Calculated properties

At the r²SCAN+U level, Ca₂Mn(BO₃)₂ in C2/m shows an electron density of states mass of 0.82 m_e, an effective density of conduction states at 300 K of 1.9e+19 per cm³, a distance to the next conduction band of its spin of 0.66 eV, a hole mass of 45 m_e, a hole density of states mass of 17 m_e and an effective density of valence states at 300 K of 1.8e+21 per cm³. At the r²SCAN+U+rVV10 level, the potassium indium titanium bromide KIn₂TiBr₆ in P1̄ shows an electron density of states mass of 2.6 m_e, an effective density of conduction states at 300 K of 1.1e+20 per cm³, a distance to the next conduction band of its spin of 0.00 eV, a distance to the conduction bottom of the other spin of 0.64 eV, a hole mass of 1.8 m_e and a hole density of states mass of 1.5 m_e.